[r2SCAN+rVV10] a 6-layer stack of BN in Ab Bc Ca Ab Bc Ab stacking, sites lettered from the bottom, anions in capitals (remark: not checked against measurements): difference in mean electrostatic potential at the atomic sites (layer 2 minus layer 1, counted from the bottom) = 143.2 mV, interlayer charge transfer (electrons moving from layer 1 up to layer 2) = -3.27 ×10¹² cm⁻², difference in mean electrostatic potential at the atomic sites (layer 3 minus layer 2, counted from the bottom) = 126.7 mV, interlayer charge transfer (electrons moving from layer 2 up to layer 3) = -3.22 ×10¹² cm⁻², difference in mean electrostatic potential at the atomic sites (layer 4 minus layer 3, counted from the bottom) = 125.1 mV, interlayer charge transfer (electrons moving from layer 3 up to layer 4) = -3.23 ×10¹² cm⁻²
[HSE06 on r2SCAN+rVV10 geometries] 6-layer WSe2 in AbA BcB CaC BcB CaC BcB stacking, sites lettered from the bottom, anions in capitals (remark: not checked against measurements): difference in mean electrostatic potential at the atomic sites (layer 2 minus layer 1, counted from the bottom) = -37.1 mV, difference in mean electrostatic potential at the atomic sites (layer 3 minus layer 2, counted from the bottom) = -44.9 mV, difference in mean electrostatic potential at the atomic sites (layer 4 minus layer 3, counted from the bottom) = 44.3 mV, difference in mean electrostatic potential at the atomic sites (layer 5 minus layer 4, counted from the bottom) = -44.5 mV, difference in mean electrostatic potential at the atomic sites (layer 6 minus layer 5, counted from the bottom) = 36.1 mV